Within LDA, the (001) surface plane of m-ZrO2 (slab thickness = 5.2 Å) is found to have a CBM depth below vacuum of 3.7 eV. In experiments on ZrO2 (phase not stated), the electron affinity is 2.5 eV. Within LDA, a (110) film of SrTe (about 9 Å thick, with Ba for the outermost Sr) is found to have a CBM depth below vacuum of 2.0 eV. Within HSE06@PBE, the (001) surface of Ge2Si3 (space group C2/m) (16.0 Å film, hydrogen-capped) is found to have a CBM depth below vacuum of 3.5 eV. Within PBEsol, the (001) surface plane of high-temperature clinoenstatite (MgSiO3) (slab thickness = 9.8 Å) is found to have a CBM depth below vacuum of 3.2 eV. Within PBE+D3, a sheet of tetragonal AgI (space group P4/nmm) (2 layers) is found to have a CBM depth below vacuum of 3.8 eV. Within LDA, the (010) surface of K2PtS2 (space group Immm) (10.3 Å film) is found to have a CBM depth below vacuum of 4.1 eV. Within revTPSS, the (100) surface plane of GeSe2 (space group Fdd2) (slab thickness = 9.8 Å) is found to have a CBM depth below vacuum of 4.2 eV. Within PBEsol, a (110)-oriented slab of AlAs (around 14 angstroms thick, outermost arsenic swapped out for antimony) is found to have a CBM depth below vacuum of 4.5 eV. A neutral Se-site vacancy (site 4 of 4) in a sheet of GeSb2Se4 (periodic cell with 28 atoms) was studied in LDA (remark: doubtful), where its CBM depth below vacuum equals 4.7 eV. A 2D sheet of HfZrSeSO4 was studied in HSEsol (remark: doubtful), where its CBM depth below vacuum equals 3.9 eV. The (100) surface plane of α-KHF2 (space group I4/mcm) (slab thickness = 5.5 Å) was studied in LDA, where its CBM depth below vacuum equals 1.7 eV. The (11-20) surface plane of hexagonal ZnSe (slab thickness = 11.9 Å) was studied in PBE, where its CBM depth below vacuum equals 3.7 eV. In the lab, ZnSe (F-43m) shows an electron affinity of 4.09 eV (approximate value).